Calculated properties

crystal & system & theory & remark & core-level Si 2p3/2 binding energy (from the vacuum level of the adsorbate-free surface, calibrated to one measured line) [eV] & core-level Si 2p3/2 binding-energy shift (relative to the substrate's own line) [eV] \\
\hline
clean (10$\bar{1}$0) surface of β-Si$_3$N$_4$ & surface Si atom (bonded to 3 N, and to Cl of the adsorbate; 0.4 Å above the adsorbate-free surface's top heavy atom; Si-N 1.68 to 1.76 Å, Si-adsorbate Cl 2.05 Å) beside reacted SiCl4 (split into Cl2Si (on N) and 2 × Cl (on Si)), adsorbed at an areal density of 0.76/nm² & PBEsol ΔSCF on r2SCAN+rVV10 geometries & its lab check passed, but had no case like this; other products may be lower & 108.12 & 0.85 \\
(2×1)-reconstructed Si(100) surface with each dimer atom capped by one Cl & surface Si atom (bonded to Cl and 2 Si, and to B of the adsorbate; 1.9 Å below the adsorbate-free surface's top heavy atom) beside reacted BH3 (inserted into a surface Si-Si bond), adsorbed at an areal density of 0.85/nm² & PBEsol ΔSCF on r2SCAN+rVV10 geometries & its lab check passed, but had no case like this; other products may be lower & 105.50 & 0.50 \\
Si0.5Ge0.5(100), with OH on each dimer's Si and H on its Ge, on alternate sides of the row & surface Si atom (bonded to 2 Si and Ge, and to F of the adsorbate; 3.0 Å below the adsorbate-free surface's top heavy atom) beside reacted SF6 (split into F4S (with no bond to the surface) and 2 × F (on Si)), coverage 0.82 per nm² & HSE06 ΔSCF on r2SCAN+rVV10 geometries & its lab check passed, but had no case like this; one random arrangement of the alloy; other products may be lower & 104.88 & 1.14 \\